First-principles data

r2SCAN + spin-orbit coupling gives orthorhombic BaSi₂ (remark: The undoped crystal's own electrons and holes change the coefficient by 10 μV/K or more up to 10¹⁸ per cm³ at 900 K, and the second set's often at heavier doping and lower temperature too. Those values hang on the gap, and on giving electrons and holes the same relaxation time. r2SCAN usually makes a gap too narrow. HSE06 gives these bands a gap of 1.28 eV) a undoped carriers of each sign (600 K) of 6.3e+15 per cm³ and a undoped carriers of each sign (900 K) of 4.5e+17 per cm³.
r2SCAN gives Cr₄InAuS₈ (F4̄3m) an energy above hull of 0.0 meV/atom, a cohesive energy of 4.02 eV/atom, a density of 4.84 g/cm³ and a formation energy with spin-orbit coupling of -0.915 eV/atom.